Computed values

crystal; space group; theory; theoretical min. direct gap [eV]; mass density [g/cm³]
PdK2S2; Immm; HSE06+D3; 2.91; 3.65